Computed values

| compound | space group | system | functional | remark | result | measured |
|---|---|---|---|---|---|---|
| PdNiReSe₆ | P312 | same cell size and shape as MnNiPdSe₆ | rev-vdW-DF2 | - | density of states within about 0.2 eV of the Fermi level 0.779 states/eV per atom | - |
| VRbI₆ | C2/m | - | PBEsol | - | density of states within about 0.2 eV of the Fermi level 0.843 states/eV per atom; spin polarisation near the Fermi level 57.95 %; largest spin moment on one atom 1.210 μB | - |
| NiIrW₆ | Pm3̄ | - | AM05 | - | density of states within about 0.2 eV of the Fermi level 1.194 states/eV per atom | - |
| BaAg2 | P6/mmm | - | HSEsol | - | density of states within about 0.2 eV of the Fermi level 0.384 states/eV per atom; mean Fermi velocity 6.040 10⁵ m/s; shear modulus (Hill average) 16.32 GPa; Young's modulus (Hill average) 42.53 GPa; elastic constant C11 69.62 GPa; elastic constant C12 39.26 GPa | - |
| Zn₃AuPt₂ | P4/mmm | at 3 gigapascals | OFR2 | - | density of states within about 0.2 eV of the Fermi level 0.258 states/eV per atom | - |
| Ba2ZrTaO6 | Fm-3m | - | HSE06 | - | density of states within about 0.2 eV of the Fermi level 0.160 states/eV per atom | - |
| Sc3B4 | Immm | - | SG4 | - | density of states within about 0.2 eV of the Fermi level 0.562 states/eV per atom | - |
| Zr₆CSb | R3̄ | - | TM | - | density of states within about 0.2 eV of the Fermi level 0.735 states/eV per atom | - |
| RuZrS | F4̄3m | - | WC | - | density of states within about 0.2 eV of the Fermi level 0.128 states/eV per atom | - |
| ordered In₀.₂₅Ga₀.₇₅Sb₀.₅As₀.₅ | R3m | - | r2SCAN+D3(BJ) | - | density of states within about 0.2 eV of the Fermi level 0.022 states/eV per atom | - |
| PdCoRuW | Pmmm | - | HSE06 | - | density of states within about 0.2 eV of the Fermi level 0.430 states/eV per atom; spin polarisation near the Fermi level 21.35 %; largest spin moment on one atom 2.010 μB | - |
| chromium(II) sulfide | P6₃/mmc | - | r2SCAN | not the ground state | density of states within about 0.2 eV of the Fermi level 0.423 states/eV per atom; mean Fermi velocity 2.825 10⁵ m/s; spin polarisation near the Fermi level 75.78 %; largest spin moment on one atom 3.728 μB | CrS (monoclinic, C2/c): ordered moment = 3.4 μB (for Cr, neutron diffraction) |
| MgRuIrGe | F-43m | - | r2SCAN+SOC | - | density of states within about 0.2 eV of the Fermi level 0.350 states/eV per atom; mean Fermi velocity 6.896 10⁵ m/s | - |
| CdZr₄ | I4/mmm | - | SG4 | - | density of states within about 0.2 eV of the Fermi level 0.915 states/eV per atom | - |
| LiAuCa | Imm2 | at 6 gigapascals | rVV10 | - | density of states within about 0.2 eV of the Fermi level 0.462 states/eV per atom | - |
| TaZr₃C₂N₂ | R3̄m | - | r2SCAN+D3(BJ)-ATM | - | density of states within about 0.2 eV of the Fermi level 0.293 states/eV per atom | - |